Simulation summary

Compound & Theory & Bi-Br distance to the leaving ligand in the reactant [Å] & Total Wiberg-Mayer bond order to the leaving ligand & Relaxed force constant of the bond that breaks [N/m] & Bader charge on the leaving ligand in the reactant [e] & Electronic dissociation energy to unrelaxed fragments [kJ/mol] \\
\hline
gas-phase reaction BiMe2Br → BiMe2 + Br & PBE0-D3(BJ) & 2.612 & 0.84 & 157 & -0.52 & 306 \\